Task: estimate the DFT (r2SCAN) result for HfPd5Bi2 intermetallic (#139).
Answer: modulus of rigidity 27 GPa and Young's modulus E 69 GPa

Q: What does r²SCAN+U give for Ba2Fe2GeO7 (#9)?
A: The average volume per atom is 16.1 Å3/atom.

Task: estimate the DFT (r2SCAN) result for NiCu6Sn2 (P3m1).
Answer: magnetization M 0.00 μB/atom

Q: What does DFT (r2SCAN) give for AsBaK3Sc4Se7 (#8)?
A: The ΔHf is -1.84 eV/atom.